Calculations on BaAu3Cd2 (Cmcm) with r2SCAN yield an incompressibility of 55 GPa. With r2SCAN, we obtain for monoclinic Zr₃Be₂B₄ (C2/m) an incompressibility of 197 GPa. Calculations on rhombohedral Cu₃Mg(OH)₆Cl₂ (R3̄m) with r²SCAN+U yield an incompressibility of 72 GPa. Calculations on rhombohedral Ca₂Rh₃Al (R3̄m) with r2SCAN yield an incompressibility of 115 GPa.